Computed values

Calculations on trigonal CrLiCs2H6 (P-3m1) (ferromagnetic) with SOGGA yield a max. atomic spin moment ms of 2.857 Bohr magnetons.